Simulation summary

Ba4Te3Se (Pmmm) | r²SCAN+rVV10 | hole effective mass along the b axis 0.61 m0 | hole effective mass along the a axis 0.72 m0 | m*_h,∥c 0.90 m0
In2Co2O7 (I4_1/amd) | r²SCAN+U | ab-plane hole mass 8.5 m0 | m*_h,∥c 1.6 m0
NiS2O6F2 (P-3) | r²SCAN+U+rVV10 | ab-plane hole mass 2.0 m0
SnRb6Cl8 (R-3) | r²SCAN+rVV10 | ab-plane hole mass 22 m0 | m*_h,∥c 28 m0
La2PbBr2 (R-3m) | r²SCAN+rVV10 | ab-plane hole mass 0.93 m0 | m*_h,∥c 14 m0
(CH6N3)(BF4) (R3m) | r²SCAN+rVV10 | ab-plane hole mass 5.1 m0 | m*_h,∥c 4.8 m0
RhZnTlF6 (Imma) | DFT-r2SCAN | hole effective mass along the b axis 1.9 m0
KAcZn2H8 (P-3) | DFT-r2SCAN | ab-plane hole mass 1.0 m0 | m*_h,∥c 4.2 m0
Bi2Mo3O12 (C2/c) | DFT-r2SCAN | effective mass of holes normal to the (100) plane 0.88 m0 | hole effective mass along the b axis 2.2 m0 | m*_h,∥c 2.5 m0
InLiTeS4 (Imma) | DFT-r2SCAN | m*_h,∥c 0.45 m0 | hole effective mass along the a axis 1.8 m0 | hole effective mass along the b axis 2.6 m0
UGaKCl6 (P-31c) | r²SCAN+U | ab-plane hole mass 3.9 m0
C17H12O3S (P2_1) | r²SCAN+rVV10 | hole effective mass along the b axis 7.0 m0 | hole mass 12° off the c-axis 41 m0